formula & symmetry & case & functional & remark & result \\
\hline
Mn1 N3 Sr3 & No. 176 & +1% biaxial strain in the (0001) plane & LDA & - & net moment 0.17 μB/atom \\
Hf2 In1 V1 & No. 123 & +1% biaxial strain in the (001) plane, other dimensions held & PBEsol & - & reflectance at 589 nm 50.69 %; refractive index at 589 nm 4.223; extinction coefficient at 589 nm 2.641; refractive index at 193 nm 1.167; extinction coefficient at 193 nm 1.943 \\
Ag1 Al1 Cu1 Ti1 & No. 216 & - & r2SCAN & - & volume 15.0 Å³/atom \\
B2 Ce2 Ni1 Rh5 & No. 139 & - & PBEsol & - & spin polarisation near the Fermi level 72.93 %; largest spin moment on one atom 0.407 μB \\
Hg1 S1 Se1 Zn1 & No. 156 & on the lattice of CdHgSSe & PBEsol & without LO-TO splitting & top optical phonon 241 cm-1 \\
Al6 Co5 Pd1 & No. 65 & +1.5% uniaxial strain along [010], other dimensions held & r2SCAN & - & net moment 0.21 μB/atom \\
Cd3 Hg5 S4 Se4 & No. 156 & - & MACE-MPA-0 (machine-learned potential) & - & volume 28.8 Å³/atom \\
Ca2 O8 Se1 W1 & No. 13 & +2.25% uniaxial strain along [100], other dimensions held & HSE06 & - & mean distance to the nearest neighbour 1.839 Å; shortest distance from O to its first shell of neighbours 1.649 Å; longest distance from O to its first shell of neighbours 1.787 Å \\
Ge4S2SeTe & R3m & R3m order with 10% unlike pairs & PET-MAD-S 1.6 (machine-learned potential) & - & energy relative to the R3m order with 20% unlike pairs -2.047 meV/atom \\
As6 Ga7 Sb1 & No. 160 & - & HSE06 & doubtful: it includes the strain energy of another functional's geometry & energy of formation -0.42 eV/atom \\
CuAsS & Pbcn & - & r2SCAN & - & mean electron mass 0.39 m_e \\
S3 Sc1 Si1 & No. 162 & - & HSE06+D3 & - & density 2.573 g/cm³; mean distance to the nearest neighbour 2.231 Å; lattice constant a 6.181 Å; lattice constant c 6.600 Å; mean distance from the S site to its first shell of neighbours 2.134 Å \\
Ba1 O6 Sb4 & No. 123 & on the lattice of BaV4O6 & PBEsol & - & density of states within about 0.4 eV of the Fermi level 0.184 states/eV per atom; shear modulus (Hill average) 111.4 GPa; Young's modulus (Hill average) 310.1 GPa; elastic constant C11 770.9 GPa; elastic constant C12 357.3 GPa; elastic constant C13 355.6 GPa \\
C$_6$H$_8$O$_4$ & No. 1 & at 1 GPa & rVV10 & doubtful & mean electron mass 2.42 m_e \\
Pb4CdSe2Te3 & R3m & - & PET-OMat-S (machine-learned potential) & without LO-TO splitting & top optical phonon 147 cm-1 \\
Ge1 Ni3 Se4 & No. 38 & - & MACE-MPA-0 (machine-learned potential) & - & energy relative to the I-42m order 24.55 meV/atom \\
Co1 O8 Sr4 Ti1 & No. 65 & at 8 GPa & HSE06 & - & largest spin moment on one atom 0.991 μB \\
Al2 Co4 Cr1 Mn1 & No. 166 & - & PBEsol & - & density of states within about 0.2 eV of the Fermi level 0.786 states/eV per atom; spin polarisation near the Fermi level 98.30 %; largest spin moment on one atom 2.739 μB \\
LaPd4Al2 & I4/mmm & - & PBEsol & - & calculated band gap 0.00 eV \\
C$_5$H$_{12}$Cl$_2$N$_4$OZn & No. 2 & at 3 GPa & r2SCAN+D3(BJ) & - & calculated band gap 4.61 eV \\
Mo1 Zn5 & No. 189 & - & PBEsol+DMFT & - & largest lasting moment of a d shell in the paramagnet 0.421 μB; largest instantaneous moment of a d shell 1.858 μB; mass enhancement of the quasiparticles 1.261 \\
Ag1 Fe1 Se4 Sn1 & No. 74 & +1% biaxial strain in the (001) plane & HSEsol & - & net moment 0.14 μB/atom \\
Ca1 O8 Sr1 Zr3 & No. 8 & - & r2SCAN+rVV10 & - & energy of formation -3.61 eV/atom \\
Cu1 Ni2 Ti5 & No. 123 & - & EAM (force field) & - & volume 15.3 Å³/atom \\